When the reaction Ir(CH3C(O)CC(CH3)O)(acac)* → Ir(acac)* + CH3C(O)CC(CH3)O* on Ir(211) (acac: acetylacetonate) is calculated with rev-vdW-DF2, the transition-state Ir–O bond length for the bond being broken is 2.63 Å, the ν‡ (magnitude of the imaginary frequency, fixed slab) is 163 cm-1, the q_Bader(ads) at the TS is -0.65 e and the zero-point vibrational energy correction to the forward reaction barrier is 0.01 eV.